First-principles data

1. Al$_8$BaO$_{17}$V$_4$ [P6$_3$/mmc, no. 194]: r²SCAN+U net magnetic moment 0.00 μB per atom
2. CuO [R-3c]: r²SCAN+U+rVV10 net magnetic moment 0.00 μB per atom
3. Al$_3$B$_8$CuMn$_8$(011) slab [P2/m, no. 10]: r2SCAN surface energy 1.86 J/m²
4. BeNiSi [Pnma, no. 62]: r2SCAN shear modulus 92 GPa, Young's modulus 235 GPa
5. AsFe$_4$GeLa$_8$N$_{12}$P$_2$Ti$_4$(001) slab [Pmm2, no. 25]: r2SCAN surface energy 1.31 J/m²
6. Sr3MnGe4As2 [P-3m1]: r2SCAN bulk modulus 49 GPa
7. Fe$_3$O$_{12}$Si$_4$ [P$\bar{1}$, no. 2]: r²SCAN+U+rVV10 calculated band gap 1.36 eV
8. Se$_4$WZr [P2/m, no. 10]: r²SCAN+rVV10 net magnetic moment 0.00 μB per atom